{"formula": "RuTi", "sg": "Pm-3m, no. 221", "case": "N_i defect, energetically preferred site, N with 2 Ru and 4 Ti neighbors", "xc": "r2SCAN", "nearest N–Ru separation [Å]": 1.93, "nearest N–Ti separation [Å]": 2.09, "distance from N to the nearest ideal Ru lattice site [Å]": 1.53}
{"formula": "Ru", "sg": "P6_3/mmc, no. 194", "case": "pair of substitutional molybdenum (replacing ruthenium) and interstitial nitrogen atoms, separated by 2.02 Å, 4 host atoms adjacent to both, 5 Ru around N, 96-site supercell", "xc": "r2SCAN", "nearest N–Ru separation [Å]": 1.99}